Calculated properties

Task: estimate the RPBE//rev-vdW-DF2 result for the reaction Rh(C2H4)2(acac)* → Rh(CH3C(O)CHC(CH2)O)(C2H4)2* + H* on Rh(211) precovered with 11.2 H per nm² (1.78 nm² cell, acac: acetylacetonate) (remark: it binds differently on the clean surface).
Answer: change in apparent activation energy relative to the clean surface, both measured from the gas phase 0.98 eV